Relaxed structures from a DFT study of Mn substituting for Si at the coincidence interface of Si-terminated CoSi2(111) with Ru(0001)

They can include metastable forms and reference structures, such as a clean host or a free molecule. Learned potentials proposed many of the starting structures, and made any amorphous part.

A slab (Co35MnRu52Si69, net moment 2.6 μB), relaxed in r2SCAN with the first 34 atoms held:
157
Lattice="9.3964 3.255 0 -7.5171 6.51 0 0 0 34.78" pbc="T T F"
Ru 3.912 2.855 12.574
Ru 2.38 4.944 12.574
Ru 4.955 5.226 12.574
Ru -1.651 2.217 12.725
Ru 1.214 2.445 12.683
Ru 6.659 3.095 12.683
Ru -4.788 6.826 12.725
Ru 0.772 7.237 12.725
Ru 3.374 7.486 12.683
Ru -3.25 4.467 12.837
Ru -0.377 4.727 12.837
Ru -2.039 7.086 12.837
Ru 9.387 3.257 13.3
Si -0.111 2.362 14.631
Si -5.432 5.419 14.631
Si -1.889 5.427 14.641
Si -0.124 8.499 14.631
Si 3.792 1.951 14.658
Si 1.656 5.5 14.658
Si 5.798 5.575 14.658
Co 3.749 4.342 14.96
Co 1.771 1.116 15.12
Co 7.531 4.242 15.12
Co 1.944 7.668 15.12
Co -3.706 4.341 15.526
Co -0.04 4.396 15.526
Co -1.921 7.544 15.526
Si 1.897 3.27 16.08
Si 5.603 3.274 16.08
Si 9.387 3.257 16.092
Si 3.747 6.482 16.08
Si -1.857 3.215 16.226
Si -3.821 6.505 16.226
Si 0.011 6.56 16.226
Ru 1.297 0.908 6.505
Ru -3.039 2.942 6.517
Ru -0.306 3.17 6.52
Ru 2.449 3.412 6.504
Ru 5.206 3.677 6.503
Ru 7.95 3.931 6.504
Ru -4.631 5.183 6.52
Ru -1.886 5.425 6.523
Ru 0.84 5.671 6.517
Ru 3.6 5.933 6.504
Ru -3.463 7.665 6.517
Ru -0.722 7.922 6.519
Ru 2.006 8.182 6.504
Ru -1.592 2.255 8.539
Ru 1.123 2.482 8.517
Ru 3.912 2.736 8.514
Ru 6.674 2.993 8.517
Ru 9.387 3.256 8.533
Ru 2.28 5.003 8.514
Ru 5.059 5.282 8.514
Ru -4.779 6.754 8.539
Ru 0.709 7.266 8.539
Ru 3.455 7.546 8.518
Ru -3.184 4.534 8.562
Ru -0.466 4.75 8.563
Ru -2.012 6.995 8.561
Ru 2.43 3.394 10.542
Ru 5.231 3.674 10.542
Ru 3.588 5.96 10.542
Ru -3.04 2.961 10.634
Ru 0.824 5.664 10.634
Ru -3.448 7.659 10.634
Ru 1.266 0.893 10.66
Ru -0.296 3.168 10.681
Ru 7.978 3.916 10.661
Ru -4.642 5.178 10.681
Ru -1.888 5.429 10.723
Ru -0.728 7.937 10.682
Ru 2.003 8.217 10.661
Si 3.749 4.346 17.515
Si 1.849 1.1 17.562
Si 7.51 4.322 17.562
Si 1.889 7.615 17.561
Si -3.766 4.342 17.752
Si -0.008 4.351 17.752
Si -1.894 7.602 17.752
Co 1.915 3.246 18.367
Co 5.616 3.308 18.368
Co 9.387 3.26 18.36
Co 3.714 6.483 18.368
Co -1.883 3.214 18.472
Co -3.811 6.534 18.472
Co 0.028 6.544 18.472
Si 0.027 2.161 19.181
Si 3.766 2.197 19.206
Si -5.677 5.406 19.183
Si -1.889 5.43 19.212
Si 1.879 5.403 19.204
Si 5.6 5.436 19.206
Si -0.017 8.724 19.182
Si -0.009 0.009 20.692
Si 1.881 3.259 20.704
Si 5.628 3.276 20.705
Si 3.74 6.513 20.704
Si -1.89 3.261 20.758
Si -3.77 6.522 20.758
Si -0.006 6.521 20.758
Co 0.003 2.172 21.476
Co 3.758 2.188 21.498
Co -5.659 5.426 21.477
Co -1.889 5.434 21.5
Co 1.873 5.422 21.497
Co 5.616 5.437 21.499
Co -0.01 8.703 21.477
Si 1.874 1.089 22.241
Si -0.008 4.339 22.248
Si -3.777 4.351 22.249
Si 7.508 4.355 22.241
Si -1.883 7.609 22.249
Si 1.864 7.6 22.241
Si 3.748 4.349 22.277
Si -0.001 2.177 23.787
Si 3.752 2.182 23.796
Si -5.653 5.43 23.788
Si -1.888 5.436 23.796
Si 1.87 5.432 23.796
Si 5.627 5.436 23.797
Si -0.01 8.698 23.787
Co 1.876 1.09 24.546
Co 7.511 4.357 24.546
Co 1.862 7.603 24.546
Co -0.01 4.345 24.55
Co -3.771 4.353 24.551
Co 3.749 4.35 24.581
Co -1.883 7.606 24.55
Si -0.008 0.009 25.323
Si -1.893 3.266 25.336
Si 1.87 3.26 25.341
Si 5.633 3.265 25.341
Si -3.762 6.522 25.336
Si -0.009 6.513 25.337
Si 3.747 6.521 25.34
Si 1.864 1.084 26.846
Si -0.02 4.346 26.847
Si -3.766 4.362 26.849
Si 7.522 4.352 26.846
Si -1.88 7.599 26.848
Si 1.861 7.618 26.846
Mn 3.75 4.35 26.942
Co -0.009 0.01 27.62
Co 1.846 3.247 27.625
Co -1.887 3.269 27.625
Co 5.659 3.254 27.625
Co -3.764 6.518 27.626
Co -0.014 6.518 27.626
Co 3.744 6.551 27.624
Si 3.752 2.152 28.244
Si 1.844 5.448 28.244
Si 5.652 5.452 28.244
Si -0.022 2.173 28.276
Si -5.645 5.45 28.275
Si -1.89 5.435 28.273
Si 0.004 8.681 28.277

A slab (Co35MnRu52Si69, net moment 4.1 μB), relaxed in r2SCAN with the first 34 atoms held:
157
Lattice="9.3964 3.255 0 -7.5171 6.51 0 0 0 34.78" pbc="T T F"
Ru 3.912 2.855 12.574
Ru 2.38 4.944 12.574
Ru 4.955 5.226 12.574
Ru -1.651 2.217 12.725
Ru 1.214 2.445 12.683
Ru 6.659 3.095 12.683
Ru -4.788 6.826 12.725
Ru 0.772 7.237 12.725
Ru 3.374 7.486 12.683
Ru -3.25 4.467 12.837
Ru -0.377 4.727 12.837
Ru -2.039 7.086 12.837
Ru 9.387 3.257 13.3
Si -0.111 2.362 14.631
Si -5.432 5.419 14.631
Si -1.889 5.427 14.641
Si -0.124 8.499 14.631
Si 3.792 1.951 14.658
Si 1.656 5.5 14.658
Si 5.798 5.575 14.658
Co 3.749 4.342 14.96
Co 1.771 1.116 15.12
Co 7.531 4.242 15.12
Co 1.944 7.668 15.12
Co -3.706 4.341 15.526
Co -0.04 4.396 15.526
Co -1.921 7.544 15.526
Si 1.897 3.27 16.08
Si 5.603 3.274 16.08
Si 9.387 3.257 16.092
Si 3.747 6.482 16.08
Si -1.857 3.215 16.226
Si -3.821 6.505 16.226
Si 0.011 6.56 16.226
Mn -2.028 7.013 4.569
Ru 1.319 0.898 6.504
Ru -3.03 2.948 6.513
Ru -0.311 3.19 6.519
Ru 2.451 3.399 6.5
Ru 5.198 3.673 6.492
Ru 7.935 3.918 6.503
Ru -4.626 5.181 6.511
Ru -1.881 5.348 6.501
Ru 0.842 5.678 6.507
Ru 3.6 5.931 6.496
Ru -3.537 7.704 6.497
Ru -0.66 7.964 6.503
Ru 1.994 8.187 6.5
Ru -1.59 2.257 8.539
Ru 1.123 2.479 8.515
Ru 3.913 2.749 8.523
Ru 6.665 3.008 8.524
Ru 9.385 3.257 8.531
Ru 2.283 5.008 8.509
Ru 5.055 5.283 8.51
Ru -4.785 6.745 8.55
Ru -2.016 6.993 8.547
Ru 3.454 7.542 8.513
Ru -3.194 4.53 8.57
Ru -0.454 4.751 8.57
Ru 0.721 7.258 8.55
Ru 2.426 3.397 10.54
Ru 5.23 3.675 10.547
Ru 3.588 5.96 10.544
Ru -3.04 2.958 10.632
Ru 0.823 5.663 10.639
Ru -3.447 7.66 10.627
Ru 1.264 0.893 10.66
Ru -0.297 3.165 10.68
Ru 7.978 3.916 10.659
Ru -4.641 5.178 10.686
Ru -1.889 5.429 10.714
Ru -0.729 7.939 10.672
Ru 2.005 8.22 10.66
Si 3.749 4.344 17.515
Si 1.849 1.1 17.562
Si 7.508 4.319 17.562
Si 1.892 7.61 17.561
Si -3.766 4.341 17.754
Si -0.007 4.347 17.754
Si -1.891 7.6 17.754
Co 1.916 3.246 18.368
Co 5.616 3.305 18.37
Co 9.387 3.257 18.355
Co 3.716 6.48 18.37
Co -1.887 3.209 18.472
Co -3.81 6.537 18.473
Co 0.032 6.538 18.472
Si 0.027 2.158 19.177
Si 3.766 2.197 19.223
Si -5.677 5.404 19.178
Si -1.889 5.428 19.205
Si 1.883 5.4 19.222
Si 5.599 5.431 19.223
Si -0.016 8.72 19.178
Si 1.883 3.255 20.703
Si 5.628 3.271 20.705
Si 9.389 3.259 20.683
Si 3.742 6.507 20.704
Si -1.902 3.248 20.756
Si -3.769 6.535 20.757
Si 0.011 6.508 20.756
Co 0.001 2.167 21.469
Co 3.758 2.204 21.529
Co -5.656 5.424 21.471
Co -1.887 5.429 21.487
Co 1.893 5.407 21.528
Co 5.601 5.421 21.529
Co -0.006 8.694 21.471
Si 1.873 1.086 22.233
Si -3.774 4.347 22.233
Si -0.008 4.334 22.231
Si 7.51 4.345 22.233
Si -1.881 7.603 22.234
Si 1.87 7.596 22.233
Si 3.751 4.344 22.371
Si 0.001 2.18 23.777
Si 3.745 2.191 23.819
Si -5.645 5.422 23.779
Si -1.886 5.431 23.78
Si 1.889 5.429 23.819
Si 5.624 5.417 23.82
Si -0.013 8.689 23.779
Co 1.867 1.08 24.538
Co -3.76 4.341 24.528
Co 7.523 4.344 24.538
Co -0.005 4.351 24.527
Co -1.892 7.598 24.529
Co 1.867 7.609 24.538
Co 3.752 4.345 24.728
Si 1.853 3.242 25.297
Si 5.656 3.25 25.299
Si -1.872 3.262 25.307
Si 9.391 3.258 25.316
Si -3.769 6.5 25.309
Si -0.017 6.523 25.309
Si 3.748 6.54 25.295
Si 1.881 1.092 26.837
Si -3.757 4.28 26.824
Si 0.045 4.385 26.823
Si 7.506 4.353 26.837
Si -1.947 7.624 26.825
Si 1.869 7.592 26.836
Co 2.047 3.362 27.535
Co 5.458 3.36 27.537
Co 3.752 6.311 27.533
Co -0.006 0.004 27.6
Co -1.789 3.273 27.592
Co -3.804 6.424 27.594
Co -0.066 6.592 27.594
Si 3.744 2.045 28.224
Si 0.14 2.251 28.196
Si -5.651 5.262 28.195
Si -1.887 5.43 28.218
Si 1.764 5.502 28.223
Si 5.748 5.488 28.223
Si -0.145 8.773 28.196

A slab (Co35MnRu52Si69, net moment 4.3 μB), relaxed in r2SCAN with the first 34 atoms held:
157
Lattice="9.3964 3.255 0 -7.5171 6.51 0 0 0 34.78" pbc="T T F"
Ru 3.912 2.855 12.574
Ru 2.38 4.944 12.574
Ru 4.955 5.226 12.574
Ru -1.651 2.217 12.725
Ru 1.214 2.445 12.683
Ru 6.659 3.095 12.683
Ru -4.788 6.826 12.725
Ru 0.772 7.237 12.725
Ru 3.374 7.486 12.683
Ru -3.25 4.467 12.837
Ru -0.377 4.727 12.837
Ru -2.039 7.086 12.837
Ru 9.387 3.257 13.3
Si -0.111 2.362 14.631
Si -5.432 5.419 14.631
Si -1.889 5.427 14.641
Si -0.124 8.499 14.631
Si 3.792 1.951 14.658
Si 1.656 5.5 14.658
Si 5.798 5.575 14.658
Co 3.749 4.342 14.96
Co 1.771 1.116 15.12
Co 7.531 4.242 15.12
Co 1.944 7.668 15.12
Co -3.706 4.341 15.526
Co -0.04 4.396 15.526
Co -1.921 7.544 15.526
Si 1.897 3.27 16.08
Si 5.603 3.274 16.08
Si 9.387 3.257 16.092
Si 3.747 6.482 16.08
Si -1.857 3.215 16.226
Si -3.821 6.505 16.226
Si 0.011 6.56 16.226
Mn 3.761 4.334 4.503
Ru 1.307 0.911 6.503
Ru -3.052 2.933 6.505
Ru -0.303 3.173 6.519
Ru 2.403 3.386 6.486
Ru 5.254 3.649 6.486
Ru 7.94 3.94 6.502
Ru -4.632 5.181 6.519
Ru -1.889 5.425 6.52
Ru 0.854 5.66 6.505
Ru 3.593 5.985 6.486
Ru -3.461 7.682 6.505
Ru -0.726 7.926 6.518
Ru 2.005 8.169 6.503
Ru -1.595 2.256 8.538
Ru 1.107 2.47 8.537
Ru 3.912 2.738 8.512
Ru 6.692 2.987 8.537
Ru 9.387 3.255 8.526
Ru 2.281 5.001 8.513
Ru 5.057 5.28 8.512
Ru -4.777 6.756 8.538
Ru 0.709 7.263 8.538
Ru 3.452 7.565 8.537
Ru -3.184 4.534 8.557
Ru -0.469 4.75 8.558
Ru -2.012 6.993 8.556
Ru 2.43 3.393 10.538
Ru 5.23 3.675 10.539
Ru 3.587 5.959 10.539
Ru -3.042 2.961 10.632
Ru 0.824 5.662 10.632
Ru -3.447 7.661 10.631
Ru 1.265 0.89 10.663
Ru -0.3 3.17 10.682
Ru 7.98 3.916 10.664
Ru -4.638 5.18 10.682
Ru -1.889 5.428 10.721
Ru -0.728 7.933 10.683
Ru 2.001 8.219 10.663
Si 3.749 4.344 17.515
Si 1.85 1.101 17.561
Si 7.508 4.319 17.561
Si 1.892 7.61 17.561
Si -3.766 4.341 17.753
Si -0.007 4.348 17.753
Si -1.892 7.601 17.753
Co 1.916 3.246 18.369
Co 5.616 3.306 18.37
Co 9.387 3.258 18.355
Co 3.716 6.48 18.37
Co -1.887 3.209 18.472
Co -3.81 6.537 18.473
Co 0.033 6.539 18.473
Si 0.027 2.158 19.177
Si 3.766 2.198 19.223
Si -5.677 5.404 19.178
Si -1.889 5.428 19.205
Si 1.883 5.4 19.222
Si 5.599 5.431 19.224
Si -0.016 8.721 19.177
Si 1.883 3.256 20.703
Si 5.628 3.272 20.705
Si 9.39 3.26 20.682
Si 3.742 6.507 20.704
Si -1.902 3.249 20.757
Si -3.768 6.536 20.757
Si 0.011 6.508 20.757
Co 0.001 2.167 21.469
Co 3.758 2.206 21.53
Co -5.655 5.425 21.471
Co -1.887 5.43 21.487
Co 1.893 5.407 21.528
Co 5.601 5.422 21.53
Co -0.006 8.695 21.47
Si 1.873 1.087 22.232
Si -3.774 4.348 22.232
Si -0.008 4.335 22.231
Si 7.51 4.346 22.233
Si -1.881 7.604 22.233
Si 1.87 7.597 22.232
Si 3.751 4.345 22.372
Si 0.001 2.18 23.777
Si 3.745 2.192 23.82
Si -5.644 5.424 23.779
Si -1.886 5.432 23.78
Si 1.889 5.43 23.819
Si 5.624 5.417 23.82
Si -0.013 8.69 23.779
Co 1.867 1.081 24.538
Co -3.759 4.341 24.528
Co 7.524 4.344 24.538
Co -0.005 4.352 24.527
Co -1.892 7.599 24.529
Co 1.868 7.61 24.538
Co 3.753 4.346 24.731
Si -0.005 0.003 25.315
Si 1.853 3.242 25.297
Si -1.872 3.262 25.307
Si 5.657 3.25 25.299
Si -3.768 6.501 25.308
Si -0.016 6.524 25.308
Si 3.749 6.542 25.295
Si 1.882 1.093 26.836
Si -3.755 4.278 26.824
Si 0.047 4.387 26.823
Si 7.507 4.353 26.836
Si -1.949 7.625 26.825
Si 1.87 7.592 26.836
Co 2.052 3.365 27.535
Co 5.454 3.362 27.538
Co 3.753 6.304 27.532
Co -0.005 0.004 27.599
Co -1.786 3.273 27.591
Co -3.805 6.422 27.593
Co -0.067 6.595 27.593
Si 3.744 2.042 28.225
Si 0.144 2.253 28.195
Si -5.651 5.258 28.194
Si -1.886 5.43 28.218
Si 1.762 5.505 28.225
Si 5.752 5.489 28.224
Si -0.147 8.775 28.195

A slab (Co35MnRu52Si69, net moment 2.4 μB), relaxed in r2SCAN with the first 34 atoms held:
157
Lattice="9.3964 3.255 0 -7.5171 6.51 0 0 0 34.78" pbc="T T F"
Ru 3.912 2.855 12.574
Ru 2.38 4.944 12.574
Ru 4.955 5.226 12.574
Ru -1.651 2.217 12.725
Ru 1.214 2.445 12.683
Ru 6.659 3.095 12.683
Ru -4.788 6.826 12.725
Ru 0.772 7.237 12.725
Ru 3.374 7.486 12.683
Ru -3.25 4.467 12.837
Ru -0.377 4.727 12.837
Ru -2.039 7.086 12.837
Ru 9.387 3.257 13.3
Si -0.111 2.362 14.631
Si -5.432 5.419 14.631
Si -1.889 5.427 14.641
Si -0.124 8.499 14.631
Si 3.792 1.951 14.658
Si 1.656 5.5 14.658
Si 5.798 5.575 14.658
Co 3.749 4.342 14.96
Co 1.771 1.116 15.12
Co 7.531 4.242 15.12
Co 1.944 7.668 15.12
Co -3.706 4.341 15.526
Co -0.04 4.396 15.526
Co -1.921 7.544 15.526
Si 1.897 3.27 16.08
Si 5.603 3.274 16.08
Si 9.387 3.257 16.092
Si 3.747 6.482 16.08
Si -1.857 3.215 16.226
Si -3.821 6.505 16.226
Si 0.011 6.56 16.226
Ru 1.298 0.908 6.505
Ru -3.038 2.942 6.517
Ru -0.306 3.17 6.52
Ru 2.449 3.412 6.504
Ru 5.206 3.676 6.503
Ru 7.95 3.932 6.504
Ru -4.63 5.183 6.52
Ru -1.886 5.425 6.523
Ru 0.841 5.671 6.517
Ru 3.6 5.933 6.504
Ru -3.463 7.665 6.517
Ru -0.722 7.923 6.518
Ru 2.006 8.181 6.504
Ru -1.592 2.255 8.539
Ru 1.123 2.482 8.517
Ru 3.912 2.736 8.513
Ru 6.674 2.993 8.517
Ru 9.387 3.256 8.533
Ru 2.28 5.003 8.514
Ru 5.059 5.282 8.514
Ru -4.779 6.754 8.539
Ru 0.709 7.266 8.539
Ru 3.455 7.546 8.518
Ru -3.184 4.534 8.562
Ru -0.466 4.75 8.562
Ru -2.012 6.995 8.561
Ru 2.43 3.394 10.542
Ru 5.231 3.674 10.542
Ru 3.588 5.96 10.542
Ru -3.04 2.961 10.634
Ru 0.824 5.664 10.634
Ru -3.447 7.659 10.634
Ru 1.266 0.893 10.66
Ru -0.296 3.168 10.681
Ru 7.978 3.916 10.661
Ru -4.642 5.178 10.681
Ru -1.888 5.428 10.722
Ru -0.728 7.937 10.682
Ru 2.003 8.217 10.66
Si 3.747 4.344 17.511
Si 1.848 1.097 17.562
Si 7.508 4.318 17.561
Si 1.888 7.61 17.563
Si -3.767 4.338 17.752
Si -0.008 4.345 17.755
Si -1.895 7.599 17.755
Co 1.916 3.243 18.365
Co 5.613 3.306 18.367
Co 9.385 3.257 18.358
Co 3.713 6.479 18.367
Co -1.884 3.209 18.473
Co -3.812 6.53 18.472
Co 0.025 6.539 18.474
Si 0.027 2.155 19.181
Si 3.764 2.194 19.204
Si -5.678 5.403 19.181
Si -1.891 5.426 19.214
Si 1.88 5.398 19.202
Si 5.6 5.433 19.204
Si -0.018 8.723 19.18
Si 1.875 3.255 20.701
Si 5.628 3.267 20.702
Si 9.386 3.253 20.69
Si 3.739 6.507 20.703
Si -1.888 3.255 20.759
Si -3.768 6.514 20.759
Si -0.011 6.513 20.761
Co 0.002 2.16 21.475
Co 3.752 2.181 21.496
Co -5.656 5.42 21.476
Co -1.887 5.427 21.506
Co 1.867 5.419 21.497
Co 5.618 5.43 21.497
Co -0.012 8.69 21.478
Si 1.873 1.08 22.244
Si 7.508 4.346 22.244
Si 1.869 7.599 22.245
Si -3.776 4.342 22.253
Si -0.008 4.323 22.252
Si 3.747 4.342 22.252
Si -1.894 7.605 22.253
Si -0.009 2.168 23.788
Si 3.752 2.172 23.8
Si -5.653 5.422 23.788
Si -1.892 5.422 23.805
Si 1.869 5.423 23.802
Si 5.624 5.428 23.799
Si -0.012 8.686 23.79
Co 1.871 1.081 24.545
Co 7.504 4.344 24.545
Co -3.772 4.34 24.553
Co -0.008 4.326 24.561
Co 3.749 4.342 24.552
Co -1.897 7.599 24.561
Co 1.872 7.6 24.555
Si -0.008 0.008 25.326
Si -1.893 3.248 25.339
Si 1.877 3.243 25.333
Si 5.626 3.261 25.334
Si -3.777 6.507 25.34
Si 3.753 6.511 25.337
Mn -0.012 6.509 25.365
Si 7.502 4.341 26.847
Si 1.869 1.083 26.854
Si -3.767 4.336 26.852
Si -0.01 4.328 26.874
Si 3.749 4.344 26.853
Si -1.9 7.595 26.874
Si 1.875 7.6 26.871
Co -1.892 3.252 27.631
Co 1.879 3.255 27.621
Co 5.627 3.257 27.624
Co 9.378 3.261 27.615
Co -3.773 6.5 27.629
Co 3.748 6.509 27.628
Co -0.011 6.508 27.661
Si -0.005 2.173 28.273
Si 3.748 2.163 28.277
Si -5.659 5.429 28.274
Si -1.897 5.421 28.294
Si 1.872 5.422 28.29
Si 5.625 5.426 28.284
Si -0.013 8.687 28.286
